{"formula": "indium", "sg": "I41/amd", "xc": "r2SCAN", "total magnetic moment per atom [μB per atom]": 0.00}
{"formula": "Nb3Pd4C3", "sg": "Pbcm", "xc": "r2SCAN", "total magnetic moment per atom [μB per atom]": 0.00}
{"formula": "AuGeP", "sg": "R3m", "xc": "r2SCAN+rVV10", "total magnetic moment per atom [μB per atom]": 0.00}
{"formula": "Mn2GeSe5", "sg": "P-1", "xc": "HSE06+D3", "remark": "the magnetic order is undecided", "total magnetic moment per atom [μB per atom]": 0.00}
{"formula": "Li9Ca2AlNF13", "sg": "I4/mmm", "xc": "r2SCAN", "total magnetic moment per atom [μB per atom]": 0.00}
{"formula": "WCuSi2", "sg": "P21", "xc": "r2SCAN", "total magnetic moment per atom [μB per atom]": 0.00}
{"formula": "Hf6AlP2", "sg": "Fddd", "xc": "r2SCAN+rVV10", "total magnetic moment per atom [μB per atom]": 0.00}
{"formula": "PdCuC", "sg": "Cmcm", "xc": "r2SCAN", "total magnetic moment per atom [μB per atom]": 0.00}